When C on Ge's site next to a vacancy of Ge in diamond-cubic Ge (Fd-3m) (at the measured lattice, charge -1, spin 1/2, about Cs symmetry, nucleus: Ge with 4 Ge at 2.45 to 2.46 Å, 5.81 Å from the atom with the most spin) is calculated with DD-PBE0 on HSE06 geometries (remark: sensitive to the k-mesh), the net spin on the atom (in its Voronoi cell) is 0.011 electrons.
We ran PBEsol on HSE06 geometries on the sulfur–tellurium complex (S_Si–Te_Si) in Si (charge +1, spin 1/2, about Cs symmetry, nucleus: Si with 4 Si at 2.35 to 2.36 Å, 3.87 Å from the atom with the most spin) (remark: probably depends on the cell's size; sensitive to the k-mesh) and found that its net spin on the atom (in its Voronoi cell) is 0.008 electrons.
When Ti on In's site next to Zn on In's site in bixbyite In2O3 (Ia-3) (charge +1, spin 1/2, on the In site with 6 O at a mean 2.19 Å and the In site with 6 O at a mean 2.19 Å, about C1 symmetry, nucleus: Ti with 6 O at 1.88 to 2.16 Å, part of the defect, 5.7 Å from the atom with the most spin) is calculated with DD-PBE0 on HSE06 geometries (remark: a lower, rearranged state exists), the net spin on the atom (in its Voronoi cell) is 0.000 electrons.
When Ta on Hf's site in HfO2 (Pca21) (charge -2, spin 1/2, about C1 symmetry, nucleus: Ta with 6 O at 2.06 to 2.37 Å, part of the defect and with the most spin) is calculated with HSE06 (remark: this charge is never the stable one; the electron may be partly the host's own), the net spin on the atom (in its Voronoi cell) is 0.641 electrons, the net s spin on the atom (in its PAW sphere) is 0.108 electrons, the net p spin on the atom (in its PAW sphere) is 0.001 electrons, the net d spin on the atom (in its PAW sphere) is 0.586 electrons and the net f spin on the atom (in its PAW sphere) is 0.001 electrons.
We ran DD-PBE0 on HSE06 geometries on the magnesium–yttrium complex (Mg_Hf–Y_Hf) in ordered Hf₀.₅Zr₀.₅O₂ (Pc) (polar orthorhombic phase, Hf and Zr in alternate (001) planes, charge 0, spin 1/2, about C1 symmetry, nucleus: Y with 7 O at 2.14 to 3.00 Å, part of the defect, 4.48 Å from the atom with the most spin) (remark: a lower, rearranged state exists) and found that its net spin on the atom (in its Voronoi cell) is 0.000 electrons.
We ran r2SCAN on HSE06 geometries on tantalum substituting for gallium in GaN (charge +1, spin 1/2, about Cs symmetry, nucleus: Ta with 4 N at 1.98 to 2.05 Å, part of the defect and with the most spin) and found that its net spin on the atom (in its Voronoi cell) is 0.657 electrons.
When N on O's site next to Sr on La's site in hexagonal La2O3 (P-3m1) (charge +3, spin 1/2, on the O site with 4 La at a mean 2.39 Å, about C1 symmetry, nucleus: O with 6 La at 2.60 to 2.80 Å, 3.23 Å from the atom with the most spin) is calculated with r2SCAN on HSE06 geometries, the net spin on the atom (in its Voronoi cell) is 0.011 electrons.
We ran r2SCAN on HSE06 geometries on the fluorine–yttrium complex (F_O–Y_Hf) in HfSiO₄ (I4₁/amd) (charge +1, spin 1/2, about Cs symmetry, nucleus: F with 1 Si at 1.66 Å, 1 Y at 2.30 Å and 1 Hf at 2.51 Å, part of the defect, 4.33 Å from the atom with the most spin) and found that its net spin on the atom (in its Voronoi cell) is 0.000 electrons.
When Fe on Y's site in cubic Y2O3 (Ia-3) (charge 0, spin 5/2, on the Y site with 6 O at a mean 2.28 Å, about S6 symmetry, nucleus: Y with 6 O at 2.24 to 2.34 Å, 3.97 Å from the atom with the most spin, mean of 6 alike) is calculated with PBEsol on HSE06 geometries, the net spin on the atom (in its Voronoi cell) is 0.005 electrons.
We ran r2SCAN on HSE06 geometries on antimony substituting for nitrogen in AlN (charge -1, spin 1/2, about Cs symmetry, nucleus: Al with 4 N at 1.86 to 1.90 Å, 4.92 Å from the atom with the most spin, mean of 2 alike) and found that its net spin on the atom (in its Voronoi cell) is 0.011 electrons.
When technetium substituting for silicon in β-Si₃N₄ (charge +1, spin 1, about Cs symmetry, nucleus: Si with 4 N at 1.71 to 1.75 Å, 2.95 Å from the atom with the most spin) is calculated with r2SCAN on HSE06 geometries, the net spin on the atom (in its Voronoi cell) is 0.011 electrons.
We ran DD-PBE0 on HSE06 geometries on a vacancy of P next to interstitial H in zinc-blende GaP (F-43m) (charge +1, spin 1/2, about Cs symmetry, nucleus: Ga with 4 P at 2.36 to 2.38 Å, 3.87 Å from the atom with the most spin, mean of 2 alike) (remark: this charge is never the stable one) and found that its net spin on the atom (in its Voronoi cell) is 0.014 electrons.
We ran r2SCAN on HSE06 geometries on the chlorine–yttrium complex (Cl_O–Y_Al) in α-Al₂O₃ (charge +2, spin 1/2, about C1 symmetry, nucleus: Cl with 3 Al at 2.15 to 2.25 Å and 1 Y at 2.55 Å, part of the defect, 6.12 Å from the atom with the most spin) and found that its net spin on the atom (in its Voronoi cell) is 0.004 electrons.
We ran r2SCAN on HSE06 geometries on manganese substituting for silicon in zincblende Si₀.₅Ge₀.₅ (an ordered alloy, charge -2, spin 5/2, about Td symmetry, nucleus: Ge with 3 Si at 2.37 Å and 1 Mn at 2.46 Å, 2.46 Å from the atom with the most spin, mean of 4 alike) (remark: a mean over unlike nuclei or directions) and found that its net spin on the atom (in its Voronoi cell) is 0.022 electrons.
When antisite indium on the phosphorus sublattice in InP (charge +2, spin 1, about C3v symmetry, nucleus: In with 4 P at 2.54 to 2.57 Å, 6.49 Å from the atom with the most spin, mean of 6 alike) is calculated with PBEsol on HSE06 geometries (remark: the ground state is unsure), the net spin on the atom (in its Voronoi cell) is 0.014 electrons.
We ran PBEsol on HSE06 geometries on chromium substituting for titanium in rutile TiO₂ (charge 0, spin 1, about C2 symmetry, nucleus: Ti with 6 O at 1.90 to 2.01 Å, 2.93 Å from the atom with the most spin, mean of 2 alike) and found that its net spin on the atom (in its Voronoi cell) is 0.015 electrons.